{"compound": "GaP", "system": "Si_P, 1 out of 16", "method": "PBE", "cell length a [Å]": 5.510, "mean dopant-site bond length (CN = 4) [Å]": 2.387, "relative change in volume per atom [%]": 0.491}
{"compound": "MnPBr(100) surface", "space_group": "#29", "system": "8.8 Å thick layer", "method": "LDA", "remark": "not the ground state", "E_vac − EF [eV]": 6.0}
{"compound": "CuAu-ordered Ga2AsP", "method": "PBEsol", "Voigt–Reuss–Hill shear modulus [GPa]": 48.09, "VRH-averaged elastic modulus E [GPa]": 119.5, "enthalpy of mixing ΔH_mix from the F-43m end members GaP and GaAs [meV per atom]": 8.329, "isotropic Poisson ratio (VRH)": 0.242, "longitudinal wave velocity of the polycrystalline aggregate [km/s]": 5.439, "isotropic aggregate VS [km/s]": 3.174}
{"compound": "In5P2As2Sb", "space_group": "#119", "method": "PBEsol", "minimum optical phonon frequency ω_min at the Γ point (imaginary modes negative) [cm-1]": 34.77}
{"compound": "Hf2Si", "space_group": "#140", "system": "neutral V_Si, 24 atoms/cell", "method": "LDA", "mean radial shift ⟨Δr⟩ of the defect's first neighbours (negative if inward) [Å]": -0.006, "largest host-atom relaxation distance [Å]": 0.038}
{"compound": "InAg3O2", "space_group": "R-3m", "method": "LDA", "density of electronic states g(E) within roughly 0.4 eV on either side of the Fermi level [states/eV per atom]": 0.105}
{"compound": "CdBeSeTe(11-20) surface", "space_group": "#156", "system": "12.5 Å thick layer", "method": "PBE+D3(BJ)", "ionisation energy [eV]": 5.5}
{"compound": "sphalerite (ZnS)", "method": "PBE", "longitudinal wave velocity of the polycrystalline aggregate [km/s]": 5.355, "isotropic aggregate VS [km/s]": 2.904, "Debye temperature from elastic constants [K]": 354.1, "expt.": "longitudinal speed of sound = 5.31 km/s (sphalerite, mean value for mineral), transverse speed of sound = 2.56 km/s (sphalerite), Debye temperature = 315 K (zincblende)"}